Calculated properties

## rhombohedral Zr2B (R-3m, rhombohedral), (0001) surface plane
r2SCAN meta-GGA results
surface energy: 1.75 J/m2

## orthorhombic Cd2ZnSe2S (Cmc21, orthorhombic), (310) surface plane
r2SCAN+rVV10 results
surface energy: 0.48 J/m2

## RaSn3O4 (P-62c), (11-20) surface
r2SCAN meta-GGA results
surface energy: 0.43 J/m2

## orthorhombic Ba2Sb2O7 (Imma, orthorhombic), (100) surface plane
r2SCAN+rVV10 results
surface energy: 1.76 J/m2

## rhombohedral CaPbTe2 (R-3m, rhombohedral), (0001) surface plane
r2SCAN+rVV10 results
surface energy: 0.52 J/m2

## tetragonal ZrTiZn2 (P4/mmm, tetragonal), (110) surface plane
r2SCAN meta-GGA results
surface energy: 1.94 J/m2

## orthorhombic Zr2Al3 (Fdd2, orthorhombic), (110) surface plane
r2SCAN+rVV10 results
surface energy: 2.14 J/m2

## CdZn3Ge4N8 (P1), (120) surface
r2SCAN+rVV10 results
surface energy: 2.00 J/m2